HfWO4 [#12]
functional: DFT (r2SCAN)
mean distance from the W site to its first shell of neighbours: 1.919 Å